Within DFT-r2SCAN, ordered Ba0.5Sr0.25Ca0.25Se (P2/m) is found to have a r2SCAN E_g w/o SOC of 2.32 eV.
Within DFT-r2SCAN, Sr2InVO6 (Fm-3m) is found to have a r2SCAN E_g w/o SOC of 1.97 eV.
LiPbBiF8 (I-4) was studied in DFT-r2SCAN, where its r2SCAN E_g w/o SOC equals 3.04 eV.
AgAl(SeO3)2 (Pna21) was studied in DFT-r2SCAN, where its r2SCAN E_g w/o SOC equals 3.65 eV.
KScSnBr6 (P-31c) was studied in DFT-r2SCAN, where its r2SCAN E_g w/o SOC equals 2.85 eV.
Within DFT-r2SCAN, NaHF2 (Pnnm) is found to have a r2SCAN E_g w/o SOC of 8.11 eV.
Sr3AgF7 (Cmcm) was studied in DFT-r2SCAN, where its r2SCAN E_g w/o SOC equals 2.87 eV.
Within DFT-r2SCAN, InOF (Pbcm) is found to have a r2SCAN E_g w/o SOC of 1.80 eV.
Within DFT-r2SCAN, SrAg2PbCl6 (R-3) is found to have a r2SCAN E_g w/o SOC of 3.69 eV.
Ag2ThBr8 (C2/m) was studied in DFT-r2SCAN, where its r2SCAN E_g w/o SOC equals 1.83 eV.
Within DFT-r2SCAN, CdSb (Pbca) is found to have a r2SCAN E_g w/o SOC of 0.35 eV. When it is measured, the band gap is 0.48 eV (orthorhombic).
Cu3NbSe2S2 (Cmm2) was studied in DFT-r2SCAN, where its r2SCAN E_g w/o SOC equals 1.63 eV.
RbSi2BO6 (P212121) was studied in DFT-r2SCAN, where its r2SCAN E_g w/o SOC equals 6.08 eV.
KIF (I4/mmm) was studied in DFT-r2SCAN, where its r2SCAN E_g w/o SOC equals 1.28 eV.
GeO (Pmn21) was studied in DFT-r2SCAN, where its r2SCAN E_g w/o SOC equals 1.26 eV.
C15H13BrO5S (P-1) was studied in DFT-r2SCAN, where its r2SCAN E_g w/o SOC equals 2.59 eV.
Within DFT-r2SCAN, Ca3Ga2Ge4O14 (C2) is found to have a r2SCAN E_g w/o SOC of 3.95 eV.
SrZnOS (Pca21) was studied in DFT-r2SCAN, where its r2SCAN E_g w/o SOC equals 2.63 eV.
Within DFT-r2SCAN, C16H26O2S2 (P-1) is found to have a r2SCAN E_g w/o SOC of 3.76 eV.
Within DFT-r2SCAN, C9H3BrOS2 (P-1) is found to have a r2SCAN E_g w/o SOC of 2.05 eV.
Within DFT-r2SCAN, C6H4N2S4 (P21/c) is found to have a r2SCAN E_g w/o SOC of 2.22 eV.
Within DFT-r2SCAN, PaNbO5 (P2221) is found to have a r2SCAN E_g w/o SOC of 2.84 eV.
Within DFT-r2SCAN, low-BaSi2O5 is found to have a r2SCAN E_g w/o SOC of 5.53 eV.
Within DFT-r2SCAN, C12H12Cl4N2Pt (P-1) is found to have a r2SCAN E_g w/o SOC of 1.07 eV.